Calculated properties

r²SCAN run on (100)-oriented monoclinic AuBr₃K surface (space group C2/m, monoclinic), 5.4 Å thick layer finished: mean NN distance = 2.603 Å, film thickness measured between the outermost atomic centers = 4.838 Å, shortest interatomic distance = 2.433 Å